gaseous MgCl, name: magnesium monochloride by B2GP-PLYP-D3(BJ)//ωB97X-D3(BJ) (remark: not checked against measurements) -> vertical ionization energy 7.82 eV, adiabatic ionisation energy 7.76 eV, vertical electron affinity 1.36 eV, EA_ad 1.48 eV, VDE (anion) 1.58 eV
reaction Cu(Cp)* → Cu(cyclo[CCHCHCHCH])* + H* on Al-terminated θ-CuAl2(001) by RPBE//rev-vdW-DF2 -> E_a from the adsorbed reactant 1.84 eV
the gas-phase dissociative electron attachment e⁻ + PBr3 → PBr2⁻ + Br by r²SCAN-D4//ωB97X-D3(BJ) (remark: not checked against measurements) -> thermodynamic threshold energy at 0 K 0.95 eV
Al(CH3)Cl* → Al(CH3)* + Cl* on Al/Ir-terminated IrAl(110) by RPBE//rev-vdW-DF2 -> E_a from the adsorbed reactant 0.26 eV
Pt8Al21 (I41/a, #88) by rev-vdW-DF2 -> Δ_fH at T = 298 K within the harmonic approximation -0.755 eV atom⁻¹
HfSiO4 (I41/amd, #141), Sb_Hf by r²SCAN with HSE06 band edges (remark: this method missed its lab check) -> most positive thermodynamically stable charge state 1 e, lower limit of the stable charge states -1 e
bare Ru(0001), reaction CHO2* → CHO* + O* at a full inhibitor layer of HCOOH (bound by HCOOH → CHO2* + ½ H2; 7.6 per nm²), 1.57 nm² cell by transition-state theory on r²SCAN+rVV10 (remark: this method missed its lab check on layers' densities and losses; a higher saddle may lie on the way; the product can fall back, so it assumes a further step that takes 1 s; the products may lie far above their lowest places; with estimated vibrations) -> log10 of the site-normalised net rate (s⁻¹) at 150 °C, parallel reactions not considered -23.9, log10 of the site-normalised net rate (s⁻¹) at 250 °C, parallel reactions not considered -19.4, log10 of the site-normalised net rate (s⁻¹) at 350 °C, parallel reactions not considered -16.3, log10 of the site-normalised net rate (s⁻¹) at 450 °C, parallel reactions not considered -14.1
CuAu-I ordered InGaAs2, lanthanum diffusing interstitially, an ordered alloy, path: the lowest for long-range travel within one plane, charge +3 by r²SCAN (remark: a rival form or path lies close; not checked against measurements) -> pressure derivative of the migration barrier, dE_m/dP 1.4 Å3, slope of migration energy vs. tensile biaxial strain in the (001) plane 3 meV/%, lowest slope of migration energy versus tensile strain among orientations, uniaxial stress along [100] (tetragonal axes) -32 meV/%, maximum strain derivative of the migration barrier over orientations, for tensile strain under uniaxial stress along [100] of the tetragonal cell 35 meV/%
the reaction Al(CH3CH(CH2)CH3)2* + NiCl2* → Al(CH3CH(CH2)CH3)2Cl* + NiCl* on Al/Ni-terminated NiAl(110) by r²SCAN+rVV10//rev-vdW-DF2 (remark: the same calculation in rev-vdW-DF2 missed its lab check; the saddle has no imaginary mode on a rigid slab) -> activation barrier from reactants adsorbed at infinite separation 0.38 eV
V_O + 2 F near the a-HfO2/a-InGaZn4O7 interface, d_int = 1.0 Å (in a-HfO2, from interface #1) by HSE (remark: one site in one model) -> spin-only total magnetic moment of the supercell, charge state 0 0.00 Bohr magnetons
otherwise H-passivated Si(001)-2×1 surface, reaction SiH2Cl* + H* → SiH2* + HCl(g) (elimination from an adsorbed fragment; the group's Cl leaves with the other site's H) at the two atoms of one dimer (Ge-SiH2Cl and Ge-H), A = 2.36 nm² per surface cell by r²SCAN+rVV10 -> transition-state interatomic distance of the Cl–H bond made in the reaction 1.35 Å, transition-state interatomic distance of the Si–Cl bond broken in the reaction 3.00 Å, transition-state interatomic distance of the Ge–H bond broken in the reaction 2.32 Å, lower limit of the transition-state imaginary frequency 155 1/cm
diamond cubic Si (Fd-3m), Au on Si's site next to N on Si's site, charge 0, spin 1, about C3v symmetry, nucleus: Si with 4 Si at 2.35 to 2.36 Å, 5.92 Å from the atom with the most spin, mean of 6 alike by PBEsol on HSE06 geometries (remark: the ground state is unsure; the isotropic part lacks core polarization) -> isotropic HFCC of ²⁹Si -11.4 MHz, anisotropic ²⁹Si hyperfine constant b (A∥ = a + 2b) -2.09 MHz